Q: What does LAK on r2SCAN geometries give for Ce-substituted α-Ga2O3 (R-3c) ([Ce] = 1.3×10²¹ cm⁻³, 3.12% of Ga sites) (periodic charge-neutral doping, pristine r2SCAN lattice constants, SOC not included) (remark: not checked against measurements; dopant states pin the Fermi level, so the carrier count is an estimate; the valence band edge is ill-defined)?
A: The mean energy of the minority-spin Ce f level in the conduction band (above the valence band edge) is 6.58 eV, the bottom of the minority-spin Ce f level in the conduction band (above the valence band edge) is 6.39 eV, the top of the minority-spin Ce f level in the conduction band (above the valence band edge) is 7.26 eV, the filling of the minority-spin Ce f level in the conduction band is 0.0 % and the share on Ce of the minority-spin Ce f level in the conduction band is 87 %.